Computed values

GGA-PBEsol run on Sr2NaLaIr (P4/mmm) finished: volume per atom = 38.9 Å³ per atom